Simulation summary

r2SCAN on r2SCAN+rVV10 geometries predicts that the adsorbed product of the step O-Si(SiCl3)Cl2* + NH3 → O-Si(SiCl3)Cl(NH2)* + HCl (earlier: Si2Cl6 binds at O-H and loses Cl as HCl; SiCl3 = trichlorosilyl) on (101)-oriented α-cristobalite SiO2 with a single-silanol surface concentration of 4.9 × 10¹⁴ cm⁻² (θ = 0.61 nm⁻²) (remark: the product may have lower forms) has a ΔE_vac (adsorbate-covered minus adsorbate-free surface) of -0.24 eV.